Computed values

* Ca2AgGa6Sn [P-4m2]: DFT-r2SCAN mean Bader basin volume V_Bader of Ca 15.1 Å³, mean Bader basin volume V_Bader of Ag 23.0 Å³, mean Bader basin volume V_Bader of Ga 21.5 Å³, mean Bader basin volume V_Bader of Sn 25.9 Å³